Substitutional Fe on the Ga site paired with substitutional Mg on the Ga site (Fe_Ga–Mg_Ga) in wurtzite GaN (charge -1, spin 5/2, about Cs symmetry, nucleus: Ga with 4 N at 1.91 to 1.96 Å, 3.21 Å from the atom with the most spin, mean of 2 alike) was studied in PBEsol on HSE06 geometries (remark: the isotropic part lacks core polarization), where its isotropic ⁶⁹Ga hyperfine coupling a equals 10.3 MHz and its axial ⁶⁹Ga hyperfine coupling b (A∥ = a + 2b) equals 1.06 MHz.